Computed values

HSE06 on r²SCAN geometries predicts that an H atom (neighbours Zn at 1.83 Å (which has 5 O), Ga at 2.04 Å (4 O); nearest O at 2.30 and 2.33 Å) with the most spin in its sphere at interstitial H (charge 0; as H on metal; nearest metals Zn at 1.8 Å, Ga at 2.0 Å, Zn at 2.7 Å, In at 3.1 Å and Ga at 3.1 Å) in InGaZnO4 (amorphous, quench rate = 270 K/ps) (remark: a learned potential made the glass; the structure isn't a minimum in HSE06; this form is never the stable one in HSE06) has a net s spin on the atom (in its PAW sphere) of 0.282 electrons.